Relaxed structures from a DFT study of Hg on Zn's site at the perfect basal screw dislocation in ZnO (P63mc)

They can include metastable forms and reference structures, such as a clean host or a free molecule. Learned potentials proposed many of the starting structures, and made any amorphous part.

The defect in the dipole's cell (HgO288Zn287), relaxed in r2SCAN:
576
Lattice="16.8602 -15.5683 1.6174 16.7856 15.5684 -1.618 0 0 12.941" pbc="T T T"
O 23.569 7.494 -0.703
Zn 10.486 8.082 -0.649
O 12.351 7.469 -0.465
Zn 21.711 8.113 -0.487
O 21.715 10.089 -0.472
Zn 12.355 10.681 -0.478
O 21.719 4.886 -0.387
Zn 12.359 5.494 -0.393
O 17.967 7.484 -0.385
Zn 16.098 8.1 -0.38
O 16.101 10.075 -0.387
Zn 17.968 10.699 -0.382
O 16.106 4.882 -0.298
Zn 17.972 5.51 -0.291
O 17.964 12.674 -0.306
Zn 16.094 13.291 -0.299
O 12.336 2.277 -0.179
Zn 21.704 2.913 -0.217
O 17.957 2.288 -0.116
Zn 16.092 2.91 -0.117
O 16.139 -0.302 0.138
Zn 18.006 0.321 0.139
O 21.761 -0.307 0.207
Zn 12.383 0.316 0.198
O 3.933 2.286 0.205
Zn 30.118 2.905 0.161
O 18.001 -2.893 0.314
Zn 16.132 -2.275 0.302
Zn 23.613 0.318 0.316
O 26.455 2.209 0.258
O 12.39 -2.902 0.382
Zn 21.748 -2.282 0.411
O 10.538 -0.303 0.412
Zn 7.712 2.862 0.459
O 23.614 -2.885 0.627
Zn 10.531 -2.268 0.578
O 7.713 4.839 0.589
Zn 26.402 5.509 0.573
O 10.532 -5.486 0.664
Zn 23.619 -4.866 0.663
O 27.351 -5.508 0.95
Zn 24.517 8.077 0.932
Zn 6.797 -4.861 0.962
O 6.789 -2.879 1.006
Zn 27.353 -2.285 1.045
O 24.538 5.047 1.007
Zn 9.548 5.471 1.008
O 9.544 7.45 0.969
O 20.774 7.487 1.131
O 13.296 10.066 1.138
Zn 20.774 10.706 1.146
O 29.213 -2.914 1.235
Zn 4.927 -2.273 1.22
O 27.355 -0.323 1.22
O 13.302 4.874 1.224
Zn 20.783 5.512 1.233
O 15.161 7.477 1.237
Zn 13.292 8.091 1.153
Zn 18.906 8.105 1.232
O 18.907 10.081 1.235
Zn 15.161 10.692 1.232
Zn 6.782 0.35 1.287
O 9.485 2.244 1.255
O 18.917 4.887 1.323
Zn 15.166 5.502 1.319
O 15.157 12.667 1.317
Zn 18.901 13.297 1.314
O 4.938 -0.298 1.429
Zn 29.201 0.306 1.418
O 20.777 2.291 1.431
Hg 24.513 2.798 1.376
Zn 13.285 2.906 1.439
O 32.961 -0.305 1.482
Zn 1.181 0.322 1.49
O 15.15 2.286 1.499
Zn 18.905 2.913 1.493
O 15.198 -13.285 1.734
Zn 18.935 -12.653 1.746
O 13.333 -0.306 1.819
O 18.953 -0.297 1.758
Zn 15.195 0.318 1.753
Zn 20.823 0.332 1.821
O 29.186 2.268 1.787
Zn 4.878 2.914 1.825
O 18.947 -10.68 1.913
Zn 15.207 -10.066 1.912
O 15.196 -2.898 1.921
Zn 18.941 -2.271 1.929
Zn 27.337 2.888 1.939
O 13.341 -10.695 1.997
Zn 20.813 -10.059 2.001
O 15.199 -8.091 1.995
Zn 18.942 -7.47 2.004
O 18.942 -5.495 2.004
Zn 15.2 -4.872 2.003
O 20.802 -2.91 2.023
Zn 13.328 -2.276 1.997
O 24.58 -0.269 2.038
Zn 9.549 0.331 2.019
O 20.811 -8.085 2.105
Zn 13.331 -7.47 2.077
O 13.334 -5.496 2.095
Zn 20.812 -4.886 2.091
O 6.708 2.25 2.05
O 9.6 -8.078 2.25
O 9.574 -2.891 2.199
Zn 24.56 -2.254 2.239
O 27.33 4.848 2.197
Zn 6.761 5.473 2.21
Zn 24.552 -7.483 2.3
O 24.554 -5.503 2.282
Zn 9.585 -4.871 2.283
O 7.734 -5.5 2.577
Zn 26.408 -4.875 2.568
Zn 7.743 -2.252 2.63
O 10.505 4.854 2.626
O 23.565 7.496 2.565
Zn 10.485 8.083 2.584
O 26.39 -2.897 2.659
Zn 23.572 5.521 2.664
O 3.983 -2.886 2.835
Zn 26.36 0.321 2.838
Zn 12.36 5.495 2.841
O 12.351 7.469 2.77
O 17.968 7.483 2.849
Zn 21.706 8.115 2.753
O 16.101 10.075 2.848
O 21.715 10.091 2.764
Zn 12.352 10.685 2.756
Zn 30.149 -2.284 2.855
O 7.792 -0.278 2.863
Zn 10.482 2.893 2.873
O 16.106 4.882 2.936
O 21.713 4.892 2.862
Zn 17.972 5.509 2.938
Zn 16.098 8.1 2.855
Zn 17.968 10.7 2.853
O 17.964 12.675 2.929
Zn 16.094 13.292 2.935
O 30.155 -0.313 3.031
O 2.126 -0.299 3.104
Zn 3.99 0.333 3.055
Zn 32.016 0.314 3.101
O 23.383 2.164 3.133
O 12.337 2.277 3.054
O 17.96 2.29 3.112
Zn 16.092 2.91 3.114
Zn 21.599 2.934 3.108
O 17.999 -13.28 3.363
Zn 16.134 -12.66 3.352
O 16.138 -0.302 3.372
Zn 12.384 0.316 3.432
Zn 18.007 0.322 3.373
O 3.933 2.285 3.44
Zn 30.123 2.907 3.403
O 16.142 -10.688 3.529
Zn 18.008 -10.062 3.531
O 18.002 -2.896 3.547
Zn 16.133 -2.274 3.537
O 21.714 -0.341 3.457
O 21.753 -10.681 3.618
Zn 12.401 -10.071 3.615
O 18.004 -8.088 3.623
Zn 16.136 -7.468 3.611
O 16.138 -5.493 3.622
Zn 18.006 -4.871 3.62
O 12.389 -2.904 3.616
Zn 21.729 -2.308 3.649
O 10.539 -0.303 3.646
O 26.291 2.251 3.568
O 12.39 -8.097 3.694
Zn 21.757 -7.474 3.722
O 21.756 -5.494 3.714
Zn 12.393 -4.876 3.71
Zn 23.569 0.256 3.666
Zn 7.713 2.862 3.693
Zn 10.531 -2.268 3.811
O 7.714 4.839 3.823
Zn 26.368 5.47 3.815
O 23.613 -8.115 3.919
Zn 10.527 -7.469 3.879
O 10.53 -5.492 3.907
Zn 23.617 -4.864 3.899
O 23.606 -2.882 3.866
O 27.351 -5.507 4.181
Zn 6.797 -4.862 4.193
O 6.789 -2.88 4.241
Zn 9.548 5.472 4.243
O 9.545 7.451 4.204
Zn 24.521 8.106 4.176
Zn 27.349 -2.271 4.278
O 24.537 4.832 4.264
O 27.353 -0.303 4.443
O 20.768 7.491 4.371
Zn 13.291 8.093 4.387
O 13.295 10.068 4.371
Zn 20.775 10.703 4.385
O 29.207 -2.909 4.469
Zn 4.928 -2.273 4.456
Zn 6.782 0.351 4.522
O 9.486 2.244 4.489
Zn 24.546 2.861 4.543
O 13.302 4.874 4.458
Zn 20.767 5.521 4.483
O 15.161 7.478 4.472
Zn 18.9 8.107 4.469
O 18.907 10.082 4.47
Zn 15.16 10.693 4.466
Zn 18.903 13.296 4.548
Zn 29.203 0.31 4.649
O 18.903 4.892 4.561
Zn 15.166 5.503 4.552
O 15.157 12.668 4.551
O 4.939 -0.299 4.665
O 32.962 -0.304 4.716
Zn 1.183 0.321 4.724
O 15.15 2.287 4.731
O 20.697 2.274 4.721
Zn 13.284 2.907 4.672
Zn 18.852 2.921 4.754
O 15.198 -13.286 4.972
Zn 18.936 -12.654 4.981
O 18.927 -0.309 5.002
Zn 15.195 0.317 4.988
O 29.164 2.274 5.015
O 18.947 -10.681 5.148
Zn 15.206 -10.065 5.146
O 13.333 -0.306 5.053
Zn 20.791 0.321 5.068
Zn 4.879 2.914 5.059
O 13.341 -10.694 5.233
Zn 20.813 -10.059 5.236
O 15.199 -8.091 5.23
Zn 18.942 -7.469 5.239
O 18.941 -5.494 5.24
Zn 15.2 -4.873 5.238
O 15.195 -2.899 5.155
Zn 13.327 -2.276 5.232
Zn 18.932 -2.28 5.169
Zn 27.317 2.9 5.177
O 20.81 -8.085 5.34
Zn 13.332 -7.472 5.31
O 13.334 -5.498 5.329
Zn 20.811 -4.885 5.335
O 20.797 -2.909 5.277
O 24.606 -0.304 5.293
Zn 9.55 0.33 5.253
O 6.709 2.251 5.285
O 9.575 -2.885 5.434
O 27.33 4.859 5.436
Zn 6.762 5.472 5.445
O 9.581 -8.117 5.489
Zn 24.552 -7.482 5.535
O 24.555 -5.501 5.517
Zn 9.589 -4.859 5.519
Zn 24.563 -2.276 5.488
O 7.736 -5.486 5.816
Zn 26.412 -4.878 5.803
O 23.575 7.46 5.785
Zn 10.486 8.082 5.82
O 26.401 -2.902 5.893
Zn 7.742 -2.249 5.864
O 10.505 4.853 5.86
Zn 23.58 5.483 5.878
O 12.351 7.469 6.004
Zn 21.718 8.104 5.988
O 21.72 10.081 5.999
Zn 12.353 10.685 5.991
O 3.984 -2.889 6.071
Zn 30.148 -2.281 6.088
O 7.792 -0.276 6.098
Zn 26.37 0.33 6.074
O 23.514 2.237 6.137
Zn 10.481 2.892 6.108
O 21.716 4.884 6.091
Zn 12.359 5.495 6.075
O 17.965 7.486 6.086
Zn 16.095 8.102 6.091
O 16.1 10.076 6.083
Zn 17.968 10.7 6.089
O 16.099 4.884 6.172
Zn 17.964 5.513 6.18
O 17.965 12.675 6.164
Zn 16.095 13.292 6.169
O 2.128 -0.3 6.338
O 30.156 -0.309 6.261
Zn 3.992 0.335 6.289
Zn 32.018 0.315 6.334
O 12.336 2.277 6.288
Zn 21.686 2.91 6.304
O 17.933 2.286 6.369
Zn 16.073 2.913 6.358
O 18.001 -13.281 6.598
Zn 16.137 -12.658 6.587
O 16.128 -0.305 6.612
Zn 17.994 0.319 6.618
Zn 30.117 2.909 6.627
O 21.751 -0.31 6.687
Zn 12.384 0.317 6.667
O 3.936 2.285 6.675
O 16.143 -10.687 6.763
Zn 12.4 -10.067 6.849
Zn 18.009 -10.06 6.766
Zn 16.137 -7.467 6.846
O 17.996 -2.898 6.789
Zn 16.128 -2.277 6.774
O 26.306 2.258 6.791
O 21.754 -10.682 6.852
O 12.389 -8.094 6.927
O 18.005 -8.087 6.859
O 16.136 -5.493 6.857
Zn 12.392 -4.879 6.944
Zn 18.005 -4.872 6.858
O 12.388 -2.906 6.851
Zn 21.745 -2.282 6.886
O 10.539 -0.301 6.882
Zn 23.595 0.341 6.87
Zn 7.713 2.862 6.929
Zn 21.757 -7.477 6.958
O 21.756 -5.499 6.952
Zn 10.532 -2.265 7.047
Zn 10.524 -7.478 7.105
O 10.529 -5.5 7.137
Zn 23.617 -4.871 7.138
O 23.607 -2.892 7.109
O 7.714 4.839 7.059
Zn 26.376 5.483 7.055
O 23.614 -8.117 7.154
O 27.352 -5.508 7.417
Zn 6.794 -4.852 7.432
O 9.546 7.448 7.439
Zn 24.517 8.096 7.402
O 6.788 -2.874 7.477
Zn 27.353 -2.271 7.513
O 24.545 4.852 7.493
Zn 9.549 5.469 7.479
O 20.772 7.485 7.603
Zn 13.29 8.092 7.622
O 13.297 10.067 7.605
Zn 20.776 10.7 7.618
O 29.211 -2.909 7.704
Zn 4.925 -2.27 7.692
O 27.363 -0.303 7.673
O 9.486 2.245 7.725
Zn 24.549 2.877 7.677
O 13.298 4.875 7.694
Zn 20.772 5.51 7.709
O 15.159 7.479 7.708
Zn 18.906 8.105 7.703
O 18.908 10.081 7.705
Zn 15.161 10.693 7.702
Zn 6.782 0.351 7.757
O 18.906 4.889 7.794
Zn 15.162 5.505 7.79
O 15.161 12.667 7.785
Zn 18.902 13.296 7.785
O 4.938 -0.296 7.901
O 32.966 -0.304 7.947
Zn 29.211 0.313 7.884
O 20.738 2.282 7.919
Zn 13.276 2.908 7.911
Zn 1.186 0.321 7.958
O 15.138 2.285 7.974
Zn 18.885 2.916 7.976
O 15.194 -13.284 8.203
Zn 18.939 -12.653 8.215
O 18.944 -0.303 8.234
Zn 15.19 0.317 8.227
O 29.171 2.277 8.245
O 13.328 -0.307 8.29
Zn 20.808 0.332 8.298
Zn 4.878 2.914 8.295
O 18.948 -10.681 8.382
Zn 15.207 -10.063 8.38
O 15.192 -2.899 8.393
Zn 18.938 -2.276 8.403
Zn 27.321 2.904 8.399
O 13.341 -10.692 8.465
Zn 20.814 -10.061 8.471
O 15.199 -8.089 8.465
Zn 13.332 -7.47 8.543
Zn 18.945 -7.466 8.474
O 18.945 -5.491 8.476
Zn 15.199 -4.873 8.473
O 20.804 -2.897 8.508
Zn 13.325 -2.277 8.467
O 24.613 -0.285 8.507
Zn 9.55 0.333 8.489
O 6.709 2.251 8.521
O 20.81 -8.088 8.576
O 13.333 -5.496 8.564
Zn 20.814 -4.874 8.567
O 9.583 -8.107 8.723
O 9.574 -2.888 8.668
Zn 24.564 -2.256 8.717
O 27.336 4.863 8.67
Zn 6.762 5.472 8.681
Zn 24.553 -7.488 8.771
O 24.559 -5.509 8.752
Zn 9.587 -4.864 8.751
O 7.734 -5.493 9.047
Zn 26.411 -4.876 9.037
O 23.574 7.466 9.015
O 26.399 -2.9 9.125
Zn 7.744 -2.247 9.101
O 10.505 4.854 9.097
Zn 23.581 5.488 9.101
Zn 10.486 8.081 9.054
O 12.352 7.469 9.24
Zn 21.717 8.102 9.222
O 21.719 10.08 9.233
Zn 12.356 10.682 9.226
O 3.984 -2.891 9.306
Zn 30.153 -2.281 9.322
O 7.792 -0.275 9.334
Zn 26.378 0.33 9.301
O 23.528 2.25 9.278
Zn 10.479 2.893 9.346
O 21.718 4.889 9.325
Zn 12.359 5.495 9.313
O 17.966 7.485 9.319
Zn 16.096 8.101 9.326
O 16.1 10.076 9.319
Zn 17.968 10.7 9.324
O 16.1 4.883 9.406
Zn 17.966 5.511 9.41
O 17.964 12.675 9.4
Zn 16.094 13.292 9.406
O 30.168 -0.311 9.491
Zn 3.99 0.336 9.526
O 12.333 2.278 9.528
Zn 21.702 2.913 9.522
O 2.126 -0.3 9.575
Zn 32.028 0.317 9.567
O 17.942 2.287 9.589
Zn 16.081 2.912 9.588
O 18.003 -13.281 9.831
Zn 16.14 -12.656 9.816
O 16.134 -0.303 9.845
Zn 18.001 0.322 9.848
O 21.767 -0.3 9.919
Zn 12.383 0.317 9.904
O 3.933 2.286 9.91
Zn 30.133 2.915 9.85
O 16.146 -10.685 9.996
Zn 18.012 -10.059 10
O 17.999 -2.895 10.022
Zn 16.131 -2.275 10.008
O 26.324 2.256 10.012
O 21.753 -10.682 10.089
Zn 12.405 -10.063 10.082
O 18.006 -8.085 10.093
Zn 16.138 -7.466 10.08
O 16.139 -5.491 10.092
Zn 18.007 -4.87 10.092
O 12.388 -2.904 10.087
Zn 21.752 -2.274 10.118
O 10.537 -0.301 10.117
Zn 23.608 0.367 10.089
O 12.392 -8.09 10.161
Zn 21.756 -7.477 10.192
O 21.756 -5.499 10.184
Zn 12.393 -4.876 10.18
Zn 7.712 2.862 10.165
Zn 10.528 -7.47 10.338
O 23.61 -2.896 10.333
Zn 10.531 -2.265 10.281
O 7.714 4.839 10.295
Zn 26.379 5.495 10.286
O 23.613 -8.117 10.39
O 10.53 -5.493 10.371
Zn 23.618 -4.873 10.368
O 27.354 -5.509 10.65
Zn 24.52 8.109 10.628
Zn 6.794 -4.853 10.663
O 6.788 -2.874 10.71
Zn 27.361 -2.277 10.742
O 24.547 4.859 10.716
Zn 9.548 5.471 10.715
O 9.546 7.451 10.675
Zn 24.564 2.885 10.84
O 20.769 7.486 10.837
O 13.296 10.065 10.843
O 29.219 -2.913 10.937
Zn 4.925 -2.27 10.925
O 27.386 -0.312 10.89
O 13.302 4.875 10.93
Zn 20.77 5.512 10.939
O 15.161 7.477 10.944
Zn 13.292 8.09 10.858
Zn 18.903 8.105 10.938
O 18.907 10.081 10.94
Zn 15.161 10.693 10.938
Zn 20.775 10.703 10.85
Zn 6.781 0.351 10.993
O 9.484 2.244 10.962
O 18.904 4.893 11.028
Zn 15.166 5.502 11.027
O 15.158 12.668 11.022
Zn 18.902 13.296 11.02
O 4.937 -0.297 11.136
Zn 29.227 0.317 11.112
O 20.729 2.285 11.125
Zn 13.283 2.907 11.146
O 32.961 -0.304 11.188
Zn 1.183 0.321 11.196
O 15.148 2.287 11.208
Zn 18.88 2.92 11.2
O 15.207 -13.283 11.434
Zn 18.935 -12.653 11.451
O 13.332 -0.306 11.525
O 18.949 -0.302 11.465
Zn 15.194 0.318 11.461
Zn 20.812 0.338 11.523
O 29.202 2.278 11.468
Zn 4.877 2.915 11.531
O 18.946 -10.681 11.618
Zn 15.214 -10.061 11.615
O 15.195 -2.897 11.628
Zn 18.941 -2.275 11.635
Zn 27.356 2.918 11.598
O 13.349 -10.687 11.696
Zn 20.813 -10.06 11.707
O 15.203 -8.087 11.699
Zn 18.944 -7.465 11.71
O 18.945 -5.49 11.711
Zn 15.201 -4.871 11.708
O 20.807 -2.898 11.736
Zn 13.326 -2.276 11.702
O 24.648 -0.315 11.713
Zn 9.549 0.33 11.726
O 20.81 -8.087 11.811
Zn 13.336 -7.467 11.777
O 13.335 -5.494 11.799
Zn 20.815 -4.875 11.799
O 6.707 2.251 11.757
O 9.574 -2.883 11.903
Zn 24.576 -2.281 11.938
O 27.344 4.875 11.896
Zn 6.761 5.472 11.916
O 9.586 -8.097 11.955
Zn 24.553 -7.484 12.006
O 24.558 -5.504 11.988
Zn 9.59 -4.858 11.985
O 7.736 -5.482 12.279
Zn 26.415 -4.883 12.272
Zn 7.742 -2.25 12.337
O 10.505 4.854 12.332
Zn 23.573 5.513 12.308
O 26.411 -2.907 12.358
O 23.481 2.172 12.351
O 3.983 -2.889 12.54
Zn 26.413 0.311 12.518
Zn 30.148 -2.282 12.56
O 7.791 -0.277 12.569
Zn 10.481 2.893 12.58
O 30.155 -0.311 12.737
O 2.126 -0.3 12.811
Zn 3.99 0.335 12.761
Zn 32.017 0.315 12.808
O 18 -13.28 13.068
Zn 16.135 -12.659 13.058
O 16.143 -10.687 13.235
Zn 18.009 -10.061 13.236
O 21.753 -10.681 13.324
Zn 12.415 -10.06 13.316
O 18.005 -8.087 13.328
Zn 16.137 -7.466 13.319
O 16.138 -5.491 13.328
Zn 18.007 -4.868 13.327
O 12.396 -8.087 13.395
Zn 21.757 -7.476 13.426
O 21.759 -5.497 13.416
Zn 12.396 -4.874 13.416
O 23.614 -8.116 13.625
Zn 10.533 -7.462 13.57
